Cl at the Σ17 (530)[001] symmetrical tilt grain boundary in body-centred cubic W, area per solute atom of 0.88 nm² / r²SCAN (remark: not checked against measurements) / E_seg^FS (substitutional site in bulk W → as-cleaved surface site, negative = bound) -7.24 eV